Calculated properties

* NbO2I (space group Pnma), 2D slab, thickness of 2 layers: TASK share of 589 nm light that the free film absorbs 2.609 %, share of 193 nm light that the free film absorbs 24.54 %
* Rb2AuCuTe2, (100)-oriented film, approximately 8 Å thick, indexed in the ordered unit cell, with Cs on the outermost Rb sites: PBEsol (remark: doubtful) share of 589 nm light that the free film absorbs 3.408 %
* SnPtS2Se2 (space group C2/m), 2D slab, 1 ML: HSE06+D3 share of 589 nm light that the free film absorbs 0.017 %, share of 193 nm light that the free film absorbs 12.36 %
* CaPS3 (space group C2/m), sheet, 1 layer: HSE06+D3(BJ) share of 589 nm light that the free film absorbs 0.000 %, share of 193 nm light that the free film absorbs 14.50 %
* NaCl-type KBr (001) surface, 19.7 Å thick: mTASK (remark: doubtful) share of 589 nm light that the free film absorbs 0.000 %, share of 193 nm light that the free film absorbs 0.004 %
* WMoS2Te2 (space group Pm), 2D slab, 1 ML: r2SCAN+D3(BJ) share of 589 nm light that the free film absorbs 12.03 %, share of 193 nm light that the free film absorbs 13.99 %
* LiCaSb (space group Pnma), (001) surface, 8.2 Å film: HSE12 share of 589 nm light that the free film absorbs 5.471 %, share of 193 nm light that the free film absorbs 11.24 %
* pyrite-type SiN2 (001) surface, 4.4 Å thick: HSEsol share of 589 nm light that the free film absorbs 0.000 %, share of 193 nm light that the free film absorbs 3.773 %
* HgS (100) surface (space group Pmn21), 9.6 Å thick: HSE06 share of 589 nm light that the free film absorbs 2.935 %, share of 193 nm light that the free film absorbs 14.53 %
* HgPH3 (space group P21/m), 2D slab, thickness of 3 layers: rVV10 share of 589 nm light that the free film absorbs 0.004 %, share of 193 nm light that the free film absorbs 13.95 %
* WReS2Se2 (space group Cm), 2D slab, thickness of 2 layers: rev-vdW-DF2 share of 589 nm light that the free film absorbs 10.04 %, share of 193 nm light that the free film absorbs 24.78 %
* ScTaO4 (space group P2/m), 2D slab, 1 ML: r2SCAN+D3(BJ) share of 589 nm light that the free film absorbs 0.000 %, share of 193 nm light that the free film absorbs 8.780 %
* Ga3NP2 (100) surface (space group I-4m2), 7.3 Å thick: r2SCAN share of 589 nm light that the free film absorbs 1.029 %, share of 193 nm light that the free film absorbs 19.56 %
* Ta2Nb (10-10) surface (space group P-3m1), 8.0 Å thick: r2SCAN share of 589 nm light that the free film absorbs 19.27 %, share of 193 nm light that the free film absorbs 15.53 %
* Mg2NF (001) surface (space group I41/amd), 7.5 Å thick: PBEsol share of 589 nm light that the free film absorbs 0.581 %, share of 193 nm light that the free film absorbs 9.980 %
* CsH2I (100) surface (space group Pmmn), 10.8 Å thick: PBEsol+D3(BJ) share of 589 nm light that the free film absorbs 0.000 %, share of 193 nm light that the free film absorbs 14.22 %
* PtS2 (space group P63mc), sheet, 2 layers: HSE06+D3(BJ) share of 589 nm light that the free film absorbs 0.031 %, share of 193 nm light that the free film absorbs 11.56 %